Calculations on Mg3Co5B2 [Pbam] (treated as non-magnetic) with r²SCAN yield a cell volume per atom of 11 A^3/atom.
Calculations on Mg(BF4)2 [P21] with r²SCAN yield a cell volume per atom of 13 A^3/atom.